Sc3Ti2Sn3 (space group #193)
functional: r²SCAN
V/N: 21.6 Å3/atom

Cs2Mg(TeO3)2 (space group #166)
functional: r²SCAN+rVV10
V/N: 18.6 Å3/atom

BaRu2Ge2 (space group #70)
functional: r²SCAN
V/N: 21.6 Å3/atom

CaRhAs (space group #198)
functional: r²SCAN
V/N: 21.5 Å3/atom